First-principles data

amorphous Si3N4 with 4.3 F and 4.3 NH per nm², surface Si atom (bonded to 3 N, and to O of the adsorbate; 3.8 Å below the adsorbate-free surface's top heavy atom; one of 2 alike) beside adsorbed atomic O, coverage 0.86 per nm²
functional: HSE06 ΔSCF on r2SCAN+rVV10 geometries
remark: its lab check passed, but had no case like this; one small patch, and a learned potential made the glass; the surface is metastable, as it has a lower form; a bond of the surface opens
BE(Si 2p3/2) relative to E_vac of the surface prior to adsorption (single-line experimental calibration): 106.90 eV
silicon 2p3/2 core-electron binding energy shift (ΔCEBE) from the same level in the substrate: -0.19 eV

bare Si0.5Ge0.5(100), with buckled dimers (p(2×2)), surface Si atom (bonded to 3 Ge, and to N of the adsorbate; 0.4 Å below the adsorbate-free surface's top heavy atom) beside intact adsorbed HfCp(NMe2)3, coverage 0.82 per nm²
functional: r2SCAN ΔSCF on r2SCAN+rVV10 geometries
remark: its lab check passed, but had no case like this; one random arrangement of the alloy; partly dissociated, with a bond stretched by over 18%; at best metastable, as a reacted form is lower
BE(Si 2p3/2) relative to E_vac of the surface prior to adsorption (single-line experimental calibration): 104.60 eV
silicon 2p3/2 core-electron binding energy shift (ΔCEBE) from the same level in the substrate: 0.39 eV
initial-state Si 2p3/2 chemical shift referenced to the substrate signal: 0.31 eV
relaxation contribution to the Si 2p3/2 chemical shift with respect to the substrate peak: 0.08 eV

Si(100)-(2×1), with one H on each dimer atom, surface Si atom (bonded to 2 Si, and to O and Cl of the adsorbate; 0.6 Å above the adsorbate-free surface's top heavy atom) beside intact adsorbed MoOCl4, coverage 0.85 per nm²
functional: r2SCAN ΔSCF on r2SCAN+rVV10 geometries
remark: its lab check passed, but had no case like this; partly dissociated, with a bond stretched by over 18%; at best metastable, as a reacted form is lower; a bond of the surface opens
BE(Si 2p3/2) relative to E_vac of the surface prior to adsorption (single-line experimental calibration): 105.77 eV
silicon 2p3/2 core-electron binding energy shift (ΔCEBE) from the same level in the substrate: 1.92 eV
initial-state Si 2p3/2 chemical shift referenced to the substrate signal: 1.46 eV
relaxation contribution to the Si 2p3/2 chemical shift with respect to the substrate peak: 0.46 eV

pristine C54 TiSi₂(001), Si atom (bonded to 2 F, and to 2 Si of the surface) of intact adsorbed SiF2, surface coverage 0.64 nm⁻²
functional: RPBE ΔSCF on r2SCAN+rVV10 geometries
remark: its lab check passed, but had no case like this; the thin slab distorts; the surface is metastable, as it has a lower form; a bond of the surface opens
Si 2p3/2 core-level binding energy relative to EF (calibrated against one experimental peak): 100.72 eV
silicon 2p3/2 core-electron binding energy shift (ΔCEBE) from the same level in the substrate: 1.64 eV

clean NiSi(010) (Pnma setting, b the shortest axis), surface Si atom (bonded to 4 Ni, and to N of the adsorbate; level with the adsorbate-free surface's top heavy atom) beside intact adsorbed NMe3, surface coverage 0.89 nm⁻²
functional: r2SCAN ΔSCF on r2SCAN+rVV10 geometries
remark: its lab check passed, but had no case like this; the thin slab distorts; the surface is metastable, as it has a lower form
Si 2p3/2 core-level binding energy relative to EF (calibrated against one experimental peak): 100.01 eV
silicon 2p3/2 core-electron binding energy shift (ΔCEBE) from the same level in the substrate: 0.45 eV
initial-state Si 2p3/2 chemical shift referenced to the substrate signal: 0.42 eV
relaxation contribution to the Si 2p3/2 chemical shift with respect to the substrate peak: 0.03 eV

OH-terminated m-HfO₂(1̄11) (terminal OH: 2.3 nm⁻², bridging OH: 2.3 nm⁻²), Si atom (in H3OSi; bonded to 2 H and O, and to 2 O of the surface) of the adsorbed product of the step O-SiH2(NHtBu)* + H2O → O-SiH2(OH)* + tBuNH2 (earlier: SiH2(NHtBu)2 binds at O-H and loses NHtBu as tBuNH2), surface coverage 0.76 nm⁻²
functional: HSE06 ΔSCF on r2SCAN+rVV10 geometries
remark: its lab check passed, but had no case like this; the product may have lower forms
BE(Si 2p3/2) relative to E_vac of the surface prior to adsorption (single-line experimental calibration): 106.79 eV

bare 4H-SiC(112̄0), surface Si atom (bonded to 3 C, and to S of the adsorbate; 0.1 Å below the adsorbate-free surface's top heavy atom) beside intact adsorbed EtSH, surface coverage 0.93 nm⁻²
functional: r2SCAN ΔSCF on r2SCAN+rVV10 geometries
remark: its lab check passed, but had no case like this; at best metastable, as a reacted form is lower
BE(Si 2p3/2) relative to E_vac of the surface prior to adsorption (single-line experimental calibration): 105.65 eV
silicon 2p3/2 core-electron binding energy shift (ΔCEBE) from the same level in the substrate: 0.11 eV
initial-state Si 2p3/2 chemical shift referenced to the substrate signal: 0.03 eV
relaxation contribution to the Si 2p3/2 chemical shift with respect to the substrate peak: 0.08 eV

bare Ge(100), with buckled dimers (p(2×2)), Si atom (in SiH3; bonded to 3 H, and to Ge of the surface) of the adsorbed product of the step SiH3(NiPr2) → SiH3* + NiPr2*, coverage 0.78 per nm²
functional: r2SCAN ΔSCF on r2SCAN+rVV10 geometries
remark: its lab check passed, but had no case like this; the product may have lower forms
BE(Si 2p3/2) relative to E_vac of the surface prior to adsorption (single-line experimental calibration): 104.73 eV